Calculated properties

Within DFT (r2SCAN), interstitial O at the coincidence interface of B20 CoSi(001) with O-terminated α-quartz SiO2(0001) (most stable interstitial configuration, interfacial area of 1.54 nm² per solute, 8:7 surface-cell matching, rotated 0°, strains of 2.9% and 1.8% applied to SiO2) (remark: not checked against measurements; an idealized interface, with no sites tried inside the SiO2; the partner has distorted; r2SCAN probably overstates its magnetism; may not be fully relaxed; the host has moments that may be an artifact; the interface was relaxed in a higher electronic state) is found to have an energy change on segregation from an interstitial site in bulk CoSi (negative if energetically favourable) of -4.63 eV.

The etch reaction HfF4(s) + DME(g) → HfF4(DME)(g) (DME = 1,2-dimethoxyethane) of HfF4 (bulk) in C2/c was studied in RPBE//r2SCAN+rVV10 (remark: only r2SCAN+rVV10 has a lab check's verdict), where its overall reaction energy per removed atom equals 0.00 eV.

Within r2SCAN-D4//ωB97X-D3(BJ), the gas-phase protolysis WH2Cp2 + (CH3)2NNH2 → WH(CH3N(CH3)NH)Cp2 + H2 (remark: the same calculation in ωB97M-V missed its lab check on transition metals' reaction enthalpies) is found to have an enthalpy change of the reaction at 298 K of 34.4 kJ mol⁻¹.

A molybdenum-on-carbon substitution in 4H-SiC (4H polytype, C(h) site, neutral, Mo relaxed off-site into an interstitial-vacancy-like configuration) was studied in PBEsol (partly with r2SCAN force constants) + T-matrix (remark: not checked against measurements; from a small supercell, whose images affect the defect strongly), where its lowest resonant phonon-scattering frequency, sharp or broad, from the scattering phase shifts equals 4.9 THz.

Within harmonic transition-state theory on rev-vdW-DF2, the reaction cyclo[C(CH3)(NCH3)N(CH3)SiH2]* → SiH2C(CH3)(NCH3)2* on Ni/Si-terminated NiSi(010) (axes b < a < c) (remark: this method missed its lab check on barriers; a bond is so stretched that an adsorbate may be little more than its pieces; the barrier may be far too high, as the path may not begin at the reactant's lowest pose; only an estimate, as no saddle converged) is found to have a 200 °C forward rate constant, log10(k/s⁻¹) of 9.5, a 300 °C forward rate constant, log10(k/s⁻¹) of 10.1 and a 400 °C forward rate constant, log10(k/s⁻¹) of 10.6.

the reaction CH3CH(CH3)OH* → CH3CH(CH3)O* + H* on Ir(111) precovered with 3.1 acac per nm² (1.61 nm² cell, acac: acetylacetonate) was studied in harmonic transition-state theory on RPBE//rev-vdW-DF2 (remark: the layer has a lower arrangement that the search missed; the search may have missed a lower arrangement of the layer; may be too fast, as any rise to the separated fragments isn't counted), where its log10 of the reactive sticking coefficient at 300 °C, neglecting site blocking by the layer equals -26.8.

A tungsten-on-antimony substitution in stibnite Sb2S3 (Wyckoff position 4c, coordinated by 5 S at an average distance of 2.70 Å) was studied in r2SCAN+rVV10 with HSE06 band edges (remark: spin-orbit coupling matters here, and is left out; less sure for a partly filled d or f shell; a charge may not be stable), where its double donor level (2+/1+) above E_v equals 1.03 eV, its double donor level (2+/1+) below E_c equals 0.80 eV, its donor level (1+/0) above E_v equals 1.16 eV and its donor ionization energy (1+/0) equals 0.67 eV.

Within harmonic transition-state theory on rev-vdW-DF2, the reaction Al(CH3)3* → Al(CH3)2* + CH3* on Al/Ni-terminated NiAl(110) precovered with 3.2 CH2CHCH2 per nm² (supercell area of 0.94 nm²) (remark: this method missed its lab check on clean surfaces' barriers; the saddle has no imaginary mode on a rigid slab) is found to have a log10 k_b (s⁻¹ per site, unit coverages) at 300 °C of 6.7.

Within hybrid DFT (HSE06), an iridium-on-gallium substitution in zinc-blende GaAs in F-43m, cubic (charge 0, spin 1, about Cs symmetry, nucleus: Ir with 4 As at 2.38 to 2.41 Å, part of the defect and with the most spin) (remark: transition-metal guests' couplings missed their lab check; the ground state is unsure; much of the isotropic part may be the PAW potential's error; the PAW potential made test molecules' isotropic parts too large; the orbital term is left out, and may be large; the isotropic part lacks core polarization; in a test radical the isotropic part was over 25% off the all-electron value) is found to have a ¹⁹³Ir isotropic hyperfine parameter a of -36.3 MHz.

Within rev-vdW-DF2, Cp adsorbed on Al-terminated D023-ZrAl3(110) (remark: this method missed its lab check) is found to have a formation energy relative to CH4(g) and H2(g) of 4.88 eV.

Within DFT (r2SCAN), wurtzite AlN with Ca on 8.33% of the cation sites and Hf on 8.33% of the cation sites ((0001) film at -3% biaxial strain, one quasi-random Al40Ca4Hf4N48 cell, uniform polarization reversal through the layered hexagonal structure) (remark: the same calculation in r2SCAN+rVV10 missed its lab check; real films switch at far lower fields) is found to have an E_c,int from the path's maximum slope, forward direction of 50.2 MV/cm and an intrinsic coercive field from max. dE/dP along the path, backward switching of 47.3 MV/cm.

Within binary-encounter-Bethe (BEB) theory on Hartree-Fock orbitals with an ωB97M-V threshold, gaseous CoH(CO)3 (name: tricarbonylhydridocobalt) (remark: not checked against measurements; its ionization threshold is unsure) is found to have an electron-impact TICS at 8 eV of 0.0365 Å², an electron-impact TICS at 10 eV of 0.191 Å², an electron-impact TICS at 12 eV of 0.461 Å², an electron-impact TICS at 15 eV of 1.07 Å² and an electron-impact TICS at 20 eV of 2.41 Å².

The (111) surface of Ge in Fd-3m (29.5 Å slab, relaxed in the 1×1 cell, cut between atomic planes 2.46 Å apart) was studied in DFT (r2SCAN), where its work function Φ equals 4.53 eV. In the lab, Ge (diamond, Fd-3m) shows a work function of 5 eV.

In in solid solution in N1 Nb2 in P-31m, trigonal (rich limits from the elemental reference phases or the onset of spontaneous vacancy formation, neglecting secondary compound phases) was studied in RPBE on r2SCAN geometries (remark: the same calculation in r2SCAN missed its lab check), where its equilibrium activation energy for diffusion by the Nb vacancy mechanism, relative to its most stable site (Nb-rich limit) equals 5.50 eV and its equilibrium activation energy for diffusion by the Nb vacancy mechanism, relative to its most stable site (N-rich limit) equals 4.28 eV.

Within CCSD(T)//ωB97X-D3(BJ), the gas-phase dissociative electron attachment e⁻ + SnCl2(OMe2) → SnCl2⁻ + Me2O (remark: not checked against measurements) is found to have a thermochemical threshold at 0 K of -0.80 eV.

The band of the skeletal bend at C bonded to two C, N and two W (mixed with the skeletal bend at W bonded to N and 10 W; the 2nd highest in wavenumber of 3 such; one mode per cell) at the reacting site after the step aniline → NHPh* + H* (aniline dissociates at a bond to H) on bare W(110) surface (1.1 nm² surface cell) was studied in DFT (PBEsol) (remark: such values missed their lab check in r2SCAN+rVV10; the product may have lower forms), where its harmonic normal-mode frequency equals 445 cm⁻¹.

Within binary-encounter-Bethe (BEB) theory on G0W0 levels//ωB97X-D3(BJ), gaseous GeH(vinyl) (name: hydrido(vinyl)germanium) (remark: not checked against measurements) is found to have an E(σ_max) for electron-impact ionization of 61 eV.

Within HSE06 ΔSCF, an O atom (bonded to 1 N at 1.33 Å and 2 Zn at 2.01 to 2.07 Å; bonded to the added N; 1.9 Å into the amorphous InGaZn4O7 from the interface) at an O vacancy with added N (charge +4; spin moment 1 μB; 1.7 Å into the amorphous InGaZn4O7 from the interface) in a stack of all-amorphous Al2O3-on-InGaZn4O7 stack (remark: atoms' shifts narrowly missed their lab check; one small model of the interface; the mean of any spin-split line; includes a wider rearrangement of the stack; atoms move off their sites) is found to have an oxygen 1s binding energy minus its average over the interior of the amorphous InGaZn4O7 lacking the defect of 2.90 eV.

A zirconium-on-magnesium substitution in Mg1 O1 in Fm-3m, cubic (q = +1, S = 1/2, n_def = 1 × 10²⁰ cm⁻³, no scattering by free electrons or holes) was studied in r2SCAN + T-matrix and Boltzmann transport (remark: this method missed its lab check on dopants that give free carriers; the defect's scattering is probably a little low; leaves out scattering by the defect's spin or reorientation), where its lattice thermal conductivity (T = 300 K, boundary mean free path Λ_b = 20 nm) equals 15.9 W m-1 K-1, its lattice thermal conductivity (T = 300 K, boundary mean free path Λ_b = 100 nm) equals 23.7 W m-1 K-1 and its lattice thermal conductivity (T = 300 K, boundary mean free path Λ_b = 1000 nm) equals 31.1 W m-1 K-1.

Within optB88-vdW on rev-vdW-DF2 geometries, an ordered monolayer of the phosphonic acid C6H7O3P (R-PO(OH)2 → RPO3H* + H*, R = phenyl, H* on a surface anion) on adsorbate-free AlN(10-10) (2-molecule cell, 2.59 molecules/nm²) (remark: this kind of calculation missed its lab check; such changes were mostly too negative; protons moved, so the layer isn't quite the equation's product) is found to have a vacuum level shift ΔE_vac on coating, excluding band bending of 0.58 eV.

Within ωB97M-V/C-PCM//B3LYP-D4, the aqueous cleavage of the Ti-N bond of TiF3-NHTi(OH)3 (a cluster model of the oxidised surface of a nitride of Ti) by HF2⁻ (3 further explicit waters, etchant at 1 mol/L, a path on which the metal first binds the new group) (remark: this method missed its lab check; includes the metal's uptake of water; the metal may hold too few waters; forms with a further bridge, which can be much lower, were left out) is found to have a G_rel of the reactant complex (RC) at 25 °C, with the infinitely separated reactants set to zero of -92.3 kJ mol⁻¹, a Gibbs free energy of the first transition state (Ti-F bond formation and H transfer) relative to the separated reactants at 25 °C of -53.4 kJ mol⁻¹, a Gibbs free energy of the intermediate (bond intact, new non-water ligand on the metal) relative to the separated reactants at 25 °C of -120.6 kJ mol⁻¹, a ΔG_TS2 relative to the free reactants (Ti-N breaking, T = 25 °C) of -71.4 kJ mol⁻¹ and a Gibbs energy ΔG of the post-reactive complex relative to the reactants at infinite separation (25 °C) of -216.1 kJ mol⁻¹.

Within HSE06 on r2SCAN geometries, Si in P63/mmc, hexagonal (hexagonal-diamond structure, in tension along [0001], other stresses relaxed) (remark: the same calculation in r2SCAN missed its lab check) is found to have an estimated ideal tensile strength σ_ideal at the r2SCAN peak-stress strain of 23.2 GPa.

WCl5 on GaN(0001) where each top Ga atom carries either OH (three in four) or H2O (one in four) (coverage 0.95 per nm², reacted: split into WOCl4 (with O from the surface, unbound) and Cl (on Ga), 1 W-Cl bond opened) was studied in r2SCAN+rVV10 (remark: not checked against measurements; the slab has an unscreened polarization field; the surface is metastable, as it has a lower form; other products may be lower), where its energy change on reactive adsorption of the gas-phase molecule (negative if exothermic) equals -2.25 eV.

Within DD-PBE0, O at an interstitial site in amorphous Ga-Zn oxide (Ga:Zn = 5:1 at. ratio) (site-averaged, Fermi level at the conduction band minimum (n-type limit), ½O2 reference) (remark: a learned potential made the glass; not checked against measurements, and a related check on crystals missed) is found to have an E^f (q = 0) of 1.17 eV and an E^f (q = -2) of -3.31 eV.